one lead atom on an unsupported hexagonal BN monolayer with a 21.8° tilt boundary of five- and seven-membered rings, with B-B bonds by HSE06+rVV10 on r2SCAN+rVV10 geometries (remark: not checked against measurements; assumes that the spin changes freely) → permeation barrier through the sheet from the upper side, relative to the adsorption site where the atom lands 7.47 eV, through-layer migration barrier for an atom landing on the lower face, relative to its landing site 7.47 eV
isolated Mo atom on a suspended pristine 1H-WS₂ monolayer by rev-vdW-DF2 on r2SCAN+rVV10 geometries (remark: not checked against measurements; assumes that the spin changes freely) → out-of-plane migration barrier through the layer from the landing site 2.40 eV
one Fe atom on free-standing pristine hexagonal bilayer SiO2 by HSE06+rVV10 on r2SCAN+rVV10 geometries (remark: not checked against measurements) → out-of-plane migration barrier through the layer from the landing site 0.56 eV
Ga adatom on a free-standing graphene sheet with a C monovacancy edged by 3 N dopants, one on each rim site by HSE06+rVV10 on r2SCAN+rVV10 geometries (remark: not checked against measurements; leaving the opening costs more) → out-of-plane migration barrier through the layer from the landing site 2.91 eV